With SevenNet-0 (machine-learned potential), we obtain for the B(O) defect in NOZr₆ (P-31c) (substituted fraction x = 1/4) a substitution energy of 4.5 eV.
With r2SCAN meta-GGA, we obtain for Ag₂Al₄CuIr (P3m1) a near-Fermi-level density of states (DOS, window half-width ≈ 0.4 eV) of 0.234 states/eV per atom.
With SevenNet-0 (machine-learned potential), we obtain for scheelite-type rubidium perrhenate a ΔHf of -1.9 eV/atom. In experiments on it, the formation enthalpy is -1102.9 kJ/mol (298 K).
Calculations on the neutral V(Hf) defect (3-fold site) in Hf₄N₂Zn (P2₁/m) (28-atom supercell, referenced to the pure elements) with r2SCAN meta-GGA yield an E_f of 2.8 eV.
Calculations on Co3CuAl4 (P4/mmm) with MACE-MPA-0 (machine-learned potential) (remark: without LO-TO splitting) yield a highest optical phonon frequency at Γ of 362 cm⁻¹.
With HSE06 hybrid DFT, we obtain for a (001)-oriented AsTi₂ surface (Pnma) (4.1 Å slab) an electron work function of 4.0 eV.
With DFT-LDA, we obtain for the (100) surface of YNi4Sn6 (I-42m) (10.1 Å film) an electron work function of 4.5 eV.
Calculations on Po₂Rb₂Zn (Ibam) with r2SCAN meta-GGA yield a calculated width of the largest electronic gap close to EF of 1.724 eV and a calculated E_gap (HOMO-LUMO) of 1.724 eV.
With r2SCAN meta-GGA, we obtain for the Nb(Mo) defect in dimolybdenum carbide (P-31m) (substituted fraction x = 1/18) a near-Fermi-level density of states (DOS, window half-width ≈ 0.4 eV) of 0.588 states/eV per atom.
Calculations on a (11-20)-oriented Ag₃Al₃Cu₂ surface (R3m) (5.7 Å slab) with DFT (PBEsol) yield an electron work function of 4.2 eV.
With HSE06+D3, we obtain for KSnFI2 (P21/m) a calculated bandgap of 3.4 eV.
With HSE06 hybrid DFT, we obtain for the neutral Nᵢ defect in AlN₈ScY₆ (R-3m) (48-atom simulation cell) a calculated width of the largest electronic gap close to EF of 0.406 eV and a calculated E_gap (HOMO-LUMO) of 0.000 eV.